Simulation summary

Compound, Space group, Functional, Volume [Å³/atom]
HfVSe₄, No. 7, MACE-MPA-0 (machine-learned potential), 21.4
NaAgCl₂, No. 123, PBEsol, 20.8